Calculated properties

Crystal  Symmetry  System  Theory  Remark  Magnetic moment [μ_B/atom]
Ir-Pt-Ag compound IrPt4Ag3  P3m1  -  r2SCAN  doubtful  0.15
Ti-Ir-Co-Ru compound TiIrCoRu  F-43m  -  PBEsol+SOC  -  0.73
VSe2 (vanadium(IV) selenide)  R3m  external pressure of 0.5 GPa  TM  -  0.31
Ru-Co-Ni compound RuCo2Ni  Cm  external pressure of 16 GPa  optPBE-vdW  -  0.49
Fe5Si  P-62m  -0.5% biaxial strain in the (0001) plane  OFR2  -  0.81
Pd2Ni  I4/mmm  spins alternating (101) planes  r2SCAN  -  0.00
Mg-Mn-Ru-Ga compound MgMnRu4Ga2  Immm  -  PBEsol  -  0.25
AlMnNi2C  P4/mmm  -  HSE06  -  0.60
Fe2CoNiGe8 (iron cobalt nickel germanide)  Immm  biaxial ε_∥ = -1.6%, (010) plane  PBEsol  -  0.10
Cr-Ni-Ir compound Cr2NiIr5  I4/mmm  -  r2SCAN+rVV10  -  0.37
UCoP2 (uranium cobalt phosphide)  P4/nmm  uniaxial strain ∥ [001]: +3%, transverse dimensions constant  LDA+SOC  -  0.32
Co-Pd-Ni compound Co3PdNi4  C2/m  biaxial ε_∥ = +2%, (100) plane  AM05  -  1.01
Mn-Pd compound Mn7Pd9  I4/mmm  biaxial ε_∥ = +2.4%, (110) plane  BEEF-vdW  not the ground state  1.95
TiW3C2N2  P3m1  -  vdW-DF-cx+SOC  -  0.06
TiVFeCo  F-43m  +1.6% biaxial strain in the (001) plane  WC  -  0.44
Ti-Co-Ni compound TiCo4Ni  F-43m  -  PBEsol  -  0.88
Tl2MnSiTe4  I-42m  -  rSCAN  -  0.00
Na2MnF6 (sodium manganese fluoride)  P-31m  magnetic moments reversed on every other (11-20) plane  r2SCANh  -  0.00
LaFe2CoC (lanthanum iron cobalt carbide)  P4/mmm  -  rVV10  doubtful: the result may owe much to the strain of another method's geometry  0.38
Ti2CoPd3Ge3 (titanium cobalt palladium germanide)  Amm2  -  r2SCAN  -  0.28
Rh-Co compound Rh2Co  C2/m  -  vdW-DF2  -  0.70
Gd3Pt2AuIn3  P-62m  on the lattice of La3Pt2AuIn3  LDA  -  2.35
Rb3FeO4  I4/mmm  -  LDA  -  0.60
Fe-Pt-Zn compound FePt4Zn  P4/mmm  biaxial ε_∥ = -4.5%, (001) plane  r2SCAN  -  0.62